Simulation summary

With r2SCAN+rVV10, we obtain for P21/c Hf0.5Zr0.5O2 co-doped with 12.5% La and 6.25% Si on the cation sublattice, charge-compensated by vacancies on 3.12% of O sites (zero external stress, random alloy modelled by one Hf13Zr13La4Si2O62 SQS) (remark: not checked against measurements) a BH of 165 GPa and an isotropic aggregate shear modulus, (GV + GR)/2 of 77 GPa.
When NbSi2 (P6222) is measured, the work function is 4.34 eV. With r2SCAN+rVV10//rev-vdW-DF2, we obtain for a (10-10)-oriented hexagonal NbSi2 surface (P6422) (outer planes as cut: Nb2/Si/Si2/Nb at depths of 0.0/0.8/1.4/2.1 Å) (remark: not checked against measurements) a work function Φ of 3.85 eV.
Calculations on slip by 1/2[1-10] on the (111) plane in cubic SiC (F-43m) (shuffle set, free-hole concentration of 10×10²⁰ cm⁻³) with LDA on r2SCAN geometries (remark: not checked against measurements) yield an unstable SFE with both in-plane and out-of-plane relaxation of 3377 mJ/m².
With one-shot HSE06 on r2SCAN+rVV10 orbitals and geometries, we obtain for a nonpolar o-phase (Pbcn) Hf0.5Zr0.5O2 (100) film with 2 layers of metal ions and vacuum on both sides (indices based on a 4.9 × 5.7 × 5.2 Å unit cell, layered Hf/Zr ordering, bare surfaces) (remark: not checked against measurements; the film left that phase as it relaxed, and what it became depends on the search; the k-mesh can miss a band edge) an average ionization potential of the two surfaces of 7.41 eV, an EA (average of both surfaces) of 1.65 eV and a calculated electronic band gap (counting any surface states) of 5.76 eV.
With hybrid DFT (HSE06), we obtain for GaSb a Ga-Sb bond length (4 nearest Sb atoms) of 2.64 Å and a spring constant along the Ga–Sb axis for each of the 4 nearest Sb atoms of 5.4 eV/Å².
Calculations on an In atom (bonded to 3 C, and to N of the surface) of intact adsorbed InMe3 on β-Si3N4(0001) with 6.0 NH2 and 6.0 NH per nm² (coverage 0.67 per nm²) with HSE06 ΔSCF on r2SCAN+rVV10 geometries (remark: its lab check passed, but had no case like this; its calibration, in a metal, may not carry over) yield an In 3d5/2 core-electron binding energy (CEBE) from the adsorbate-free substrate's vacuum level on a scale anchored to one measured line of 447.65 eV.
With DFT (r2SCAN), we obtain for an O atom (bonded to 1 In and 2 Ga; 3.54 Å from the defect) at interstitial H (charge -1; as a hydroxyl; nearest metals Ga at 2.4 Å, Zn at 2.8 Å, In at 2.9 Å, Ga at 3.0 Å and Ga at 3.2 Å) in amorphous InGaZnO4 of low density (5.24 g/cm³) (remark: such values missed their lab check; a learned potential made the glass; it may ionize in a larger cell; metals trap two of the electrons, and in HSE06 such forms are almost never as stable as charge +1; includes a lasting rearrangement of the glass) a ¹⁷O quadrupole coupling C_Q (eQV_zz/h) of 5.40 MHz and a ηQ of 0.30.
With transition-state theory with Eckart tunneling on CCSD(T)//ωB97X-D3(BJ), we obtain for MoO2F2 + SiH3 → MoO2F + SiH3F (abstraction, gas phase) (remark: not checked against measurements; a far lower saddle may exist; overstated, as the saddle lies below the reactants; its basis overbinds saddles with such heavy atoms, so the barrier is probably too low) a log10 of the high-pressure-limit rate constant (cm³ molecule⁻¹ s⁻¹) at 100 °C of -13.1, a log10 of the high-pressure-limit rate constant (cm³ molecule⁻¹ s⁻¹) at 200 °C of -13.2, a log10 of the high-pressure-limit rate constant (cm³ molecule⁻¹ s⁻¹) at 300 °C of -13.2 and a log10 of the high-pressure-limit rate constant (cm³ molecule⁻¹ s⁻¹) at 400 °C of -13.2.
Calculations on substitutional S next to substitutional Se (SSi–SeSi) in Si (charge 0, atom: Si with 1 S at 2.30 Å and 3 Si at 2.33 to 2.35 Å, 2.3 Å from the defect) with PBEsol ΔSCF on r2SCAN geometries (remark: such values missed their lab check; one k-point can split like atoms by about 0.3 eV; the frozen core may make Si's shifts 10 to 20% too large; less sure, as charge may have moved towards the hole) yield a Si 2p core-level binding energy shift from the defect-free crystal of 0.35 eV.
Calculations on pyridine adsorbed on fluorinated monoclinic HfO2(-111), with 18.3 F per nm² (0.76 intact molecules per nm²) with RPA+rSE@PBEsol//r2SCAN+rVV10 (remark: not checked against measurements; the surface is metastable, as it has a lower form; a bond of the surface opens) yield an adsorbate binding energy Eb (more negative = stronger binding) of -1.43 eV.
Calculations on the rutile polymorph of TiO2 (monodomain C2/m phase under (111) epitaxial strain of -0.5%, referred to ideal rutile axes a ≤ b, fixed-strain response at 0 K) with r2SCAN+rVV10 with PBEsol's Born charges and ε∞ (remark: this method missed its lab check; undoped rutile TiO2 comes out much too soft) yield a through-thickness large-signal dielectric constant κ for a ±1 MV/cm field swing of 250, a field-induced polarization perpendicular to the film at 1 MV/cm of 22.02 μC/cm2 and an energy density ∫E dP on charging to 1 MV/cm along the surface normal of 9.45 J/cm³.
Calculations on Cu at the Sc site in the (111)-oriented Al3Sc/TiN coincidence-lattice interface with N-terminated TiN (substituting on the most open Sc site, one solute atom per 0.87 nm², matched at 1:4 surface cells, rotated by 0°, TiN strained by -3.4% and -3.4%) with DFT (r2SCAN) (remark: not checked against measurements; an idealized interface, with no sites tried inside the TiN) yield a segregation energy E_seg (zero: solute substituting in bulk Al3Sc, negative: bound) of -0.47 eV.
With r2SCAN-D4//ωB97X-D3(BJ), we obtain for the gas-phase ion-pair formation e⁻ + AlMeI → AlI⁺ + CH3⁻ + e⁻ (remark: not checked against measurements) a thermodynamic threshold (T = 0 K) of 10.28 eV.
With RPBE ΔSCF on r2SCAN+rVV10 geometries, we obtain for a Mo atom (in ClMoO2; bonded to 2 O and Cl, and to Ru of the surface) of the adsorbed product of the step MoO2Cl2 → MoO2Cl* + Cl* on bare Ru(0001) (coverage 0.99 per nm²) (remark: its lab check passed, but had no case like this; its calibration, in a metal, may not carry over; the product may have lower forms; less sure for a transition metal in a compound) a binding energy of the Mo 3d5/2 photoemission line (zero at the Fermi level, calibrated using one measured line) of 229.25 eV.
With r2SCAN+rVV10, we obtain for the reaction Mo(NMe2)4 → C8H23MoN4* + H* (by C-H scission; Mo(NMe2)4 = tetrakis(dimethylamido)molybdenum) on bare molybdenum(110) (A = 1.12 nm² per cell) (remark: other bonds change too) an atoms-in-molecules (AIM) charge of the reacting Mo atom at the transition state of 0.19 e, an atoms-in-molecules (AIM) charge of the reacting C atom at the transition state of 0.20 e and an atoms-in-molecules (AIM) charge of the reacting H atom at the transition state of -0.22 e.
Calculations on the aqueous equilibrium [TiF2(OH)2(H2O)2] + HF ⇌ [TiF3(OH)(H2O)2] + H2O with r2SCAN-D4/SMD//B3LYP-D4 with no outer waters (remark: not checked against measurements, and ωB97M-V/SMD's mean absolute error on binding constants is 8.1 log units) yield a decadic logarithm of Keq at 25 °C of 9.1.
Calculations on an isolated K⁰–Ti⁰ atom pair (lowest state identified, spin-unrestricted SCF) with scalar-relativistic r2SCAN yield a ⟨S**2⟩ at r = 0.5 Å of 0.76, a ⟨S**2⟩ at r = 0.6 Å of 0.75, a ⟨S**2⟩ at r = 0.7 Å of 0.75, a ⟨S**2⟩ at r = 0.8 Å of 3.75, a ⟨S**2⟩ at r = 0.9 Å of 3.75 and a ⟨S**2⟩ at r = 1 Å of 8.75.
Calculations on a (110) superlattice of rutile TiO2 and SnO2 (3 and 1 cation planes in turn, stress-free, space group P1) with DFT (PBEsol) (remark: not checked against measurements; the rutile cell can't hold a distortion that may lower it) yield a softest optical mode frequency at Γ (48 atoms per cell, LO-TO splitting not included) of 49 cm^-1 and an ω_max(Γ) (optical modes, 48-atom cell, no LO-TO splitting) of 818 cm^-1.
Calculations on an In atom (bonded to 5 O; 3.87 Å from the defect) at an O vacancy holding one H (charge -1; as H on metal; the missing O was bonded to 3 In and 1 Ga; nearest metals Ga at 1.4 Å, In at 2.0 Å, In at 2.5 Å, In at 3.6 Å and Ga at 3.9 Å) in amorphous In-Ga-Zn oxide (In:Ga:Zn = 3:1:1) with DFT (r2SCAN) (remark: not checked against measurements; a learned potential made the glass; metals trap two of the electrons, and in HSE06 such forms are almost never as stable as charge +1; without the cell's charged background, about 0.2 eV higher per unit of positive charge; with the core hole its sign may differ) yield an initial-state In 1s binding energy relative to the average for indium in the defect-free film of -0.12 eV and an initial-state indium 1s core-electron binding energy minus that of the same atom without the defect of 0.00 eV.
Calculations on B2 AgCd with TASK (remark: not checked against measurements; the lattice has imaginary phonons at 295 K in one or more functionals) yield a G/A (ballistic) across (001) of 0.834 ×10¹⁵ S/m², a G/A (ballistic) across (110) of 0.810 ×10¹⁵ S/m², a G/A (ballistic) across (111) of 0.859 ×10¹⁵ S/m² and an average Sharvin conductance per unit area over all plane orientations of 0.831 ×10¹⁵ S/m².
Calculations on free-standing monolayer GaSe with rev-vdW-DF2 yield a calculated band gap of 1.86 eV.
With harmonic transition-state theory on RPBE//rev-vdW-DF2, we obtain for the reaction CH3N(CH2)CHCN(CH3)CH3* + O* → CH3N(CH)CHCN(CH3)CH3* + OH* on Co(0001) a log10 of the forward rate constant in s⁻¹ at 200 °C, per site at unit coverages of 0.3, a log10 of the forward rate constant in s⁻¹ at 300 °C, per site at unit coverages of 2.5, a log10 of the forward rate constant in s⁻¹ at 400 °C, per site at unit coverages of 4.1 and a lg(k_rev/s⁻¹) at 300 °C, site-normalised, unit coverages of 4.0.
With ωB97M-V//PBE0-D3(BJ), we obtain for the gas-phase reaction Si2H6 → SiH(SiH3) + H2 an enthalpy change of the reaction at 298 K of 231.3 kJ mol⁻¹, a reaction Gibbs free energy at 298 K and 1 bar of 189 kJ mol⁻¹, a reaction Gibbs free energy at 500 K and 1 bar of 160 kJ mol⁻¹ and a reaction Gibbs free energy at 700 K and 1 bar of 131 kJ mol⁻¹.
Calculations on the gas-phase dissociative electron attachment e⁻ + AlMe2(CH2SiMe3) → AlMe(CH2SiMe3)⁻ + CH3 with ωB97M-V//ωB97X-D3(BJ) (remark: not checked against measurements) yield a thermodynamic threshold (T = 0 K) of 2.57 eV.